formula & case & theory & remark & result \\
\hline
regular Zn atom (as a self-trapping site) near the interface of amorphous Al2O3 on amorphous InGaZn4O7 & 3.5 Å into the amorphous InGaZn4O7 from interface 2, at a site bonded to 4 O, Fermi level at the VBM of amorphous InGaZn4O7 & HSE & one site in one model; not checked against measurements & formation energy from the neutral site as built (charge 0) 0.00 eV \\
regular Hf atom (as a self-trapping site) near the interface of amorphous HfO2 on amorphous SiO2 & 0.9 Å into the amorphous HfO2 from interface 2, at a site bonded to 5 O, Fermi level at the VBM of amorphous HfO2 & r²SCAN & one site in one model; not checked against measurements & formation energy from the neutral site as built (charge 0) 0.00 eV \\
regular O atom (as a self-trapping site) near the interface of amorphous HfO2 on amorphous In3GaZn2O8 & 1.3 Å into the amorphous In3GaZn2O8 from interface 1, at a site bonded to 1 Hf + 2 In, Fermi level at the VBM of amorphous In3GaZn2O8 & HISS & one site in one model; not checked against measurements & formation energy from the neutral site as built (charge +2) -1.13 eV; formation energy from the neutral site as built (charge +1) -0.23 eV; formation energy from the neutral site as built (charge 0) 0.00 eV \\